First-principles data

Q: What does Stillinger-Weber (force field) give for ZnHg₂Te₃ (#119)?
A: The c44 is 17.68 GPa, the isotropic Poisson ratio (VRH) is 0.344, the longitudinal wave speed cL in a polycrystal is 3.006 km s⁻¹, the polycrystalline shear wave velocity is 1.465 km s⁻¹ and the θD from elastic constants is 154.6 K.

Task: estimate the DD-r²SCANH result for YSeCl (#216) (using the LaSeCl cell parameters).
Answer: computed Eg^dir 3.957 eV and median of the optical transition energies 6.735 eV

Task: estimate the r²SCAN result for BaLuAgSe₃ (#63).
Answer: frequency of the lowest Γ-point optical mode (negative values denote imaginary frequencies) 44.23 cm⁻¹

Q: What does vdW-DF3-opt1 give for barium monoxide (BaO) (#194)?
A: The volume is 25 Å3/atom.